Simulation summary

We ran HISS on CuPdAs (space group P4/nmm) and found that its density of states within about 0.2 eV of the Fermi energy is 0.342 states/eV per atom.
We ran r2SCAN on Na$_{3}$TiCo$_{2}$O$_{6}$ (space group C2/m) (remark: doubtful: the cell and its end members may not have kept one structure) and found that its E$_{mix}$ (ref. NaCoO$_{2}$ and NaTiO$_{2}$, both R-3m) is -55.67 meV per atom.
When B$_{4}$P$_{3}$Sb (space group Amm2) (uniaxial strain ε = -0.75% along [001]) is calculated with r2SCAN, the unit-cell edge length a is 3.336 angstrom, the lattice constant b is 6.694 angstrom, the cell parameter along the c axis is 9.399 angstrom, the theoretical density is 4.082 g/cm3, the ⟨d$_{NN}$⟩ is 1.988 angstrom and the distance from antimony to the closest atom in its first coordination shell is 2.145 angstrom.
When HRhS2 (space group Pmn21) (-1% biaxial strain in the (010) plane) is calculated with PET-OMAD-S+D3(BJ) (machine-learned potential), the lowest optical phonon frequency at Γ (imaginary shown as negative) is 91.08 1/cm.
We ran vdW-DF on Sr2Mn3As2O2 (space group I-4m2) and found that its magnetic moment is 0.50 μ_B/atom.
We ran WC on KGeP (space group R3m) and found that its theoretical smallest direct gap is 0.942 eV.
We ran GAM on GaB$_{3}$P$_{4}$ (space group Cm) and found that its effective mass of electrons is 0.36 mₑ.
We ran HISS on NaAu2PSe4 (space group I222) (at 1.5 GPa) and found that its volume per atom is 24.9 Å³ per atom.
When In5GaP6 (space group P-4m2) is calculated with HSE06, the theoretical smallest direct gap is 1.526 eV.
We ran HSE06 on GaVO4 (space group F-43m) (on the lattice of AlVO4) and found that its ⟨d$_{NN}$⟩ is 1.678 angstrom and its mean Ga-site bond distance (CN = 4) is 1.771 angstrom.
When LaY$_{2}$NC$_{2}$ (space group P-3m1) is calculated with r2SCAN, the lowest optical phonon frequency at Γ (imaginary shown as negative) is 102.4 1/cm.
When LiLa$_{2}$AuO$_{2}$Se$_{2}$ (space group P-4m2) is calculated with LDA (remark: without LO-TO splitting), the ω$_{max}$(Γ) is 443 1/cm.